First-principles data

Within r²SCAN on HSE06 geometries, a vacancy of O next to a vacancy of O in monoclinic HfO2 (space group P21/c) (charge +1, spin 1/2, on the O site with 4 Hf at a mean 2.20 Å and the O site with 3 Hf at a mean 2.08 Å, about C1 symmetry, nucleus: Hf with 6 O at 2.03 to 2.22 Å, with the most spin) (remark: hardly checked against measurements for such a metal; the orbital term is left out, and may be large; the isotropic part lacks core polarization) is found to have an isotropic ¹⁷⁷Hf hyperfine coupling a of 122 MHz and an axial ¹⁷⁷Hf hyperfine coupling b (A∥ = a + 2b) of 10.5 MHz.